Calculated properties

[PBEsol] monoclinic Cs6Fe2O5 (space group Cm, monoclinic), Rb on the Cs site (RbCs) (18-fold site), on 1 of 12 sublattice sites: total spin magnetic moment of the cell = 0.000 μ_B, largest atomic spin magnetic moment = 2.954 μ_B